Simulation summary

| compound | symmetry | system | theory | CBM depth below vacuum [eV] |
|---|---|---|---|---|
| InGaAsSb | Pmm2, No. 25 | (100)-oriented surface, 15.3 Å film | DFT-PBE | 4.2 |